First-principles data

Crystal	Symmetry	Case	Functional	Remark	Surface energy σ [J m-2]
BaB4S7 (110)	Pmn2_1	-	r²SCAN	-	0.43
švenekite (CaH4As2O8)	-	(01-1) face	r2SCAN+rVV10	perhaps lowered by a distortion	0.50